compound, case, functional, E_vac − EF [eV]
MoZrHf, "film with its surfaces parallel to the (100) planes, t ≈ 8 Å, outermost Zr atoms replaced with Sc", vdW-DF3-opt2, 3.50